Calculated properties

r2SCAN gives AgAu3Hg4SeS3 [P1] (remark: doubtful: it relaxed to a cell whose proportions differ from the given one's by over 8%) a formation energy of -0.2 eV per atom.